Computed values

crystal; space group; functional; result
LuIr2Al3; P6/mmm, hexagonal; GGA-PBEsol; ρ(300 K) 19.0 μΩ·cm
KBrCl2; P63/mmc, hexagonal; TASK; calculated band gap 3.15 eV